Simulation summary

Formula & Space group & System & Theory & Result \\
\hline
beta-CSi & - & Ba$_{Si}$ center & DFT-r2SCAN & nearest-neighbour Ba–C distance, charge state -1 2.32 Å; Ba dopant offset from the lattice site at q = -1 0.24 Å \\
C & Fd-3m, cubic & Ba$_{C}$ center & DFT-r2SCAN & nearest-neighbour Ba–C distance, charge state -1 1.99 Å; Ba dopant offset from the lattice site at q = -1 0.20 Å; nearest-neighbour Ba–C distance, charge state -2 2.07 Å; Ba dopant offset from the lattice site at q = -2 0.04 Å \\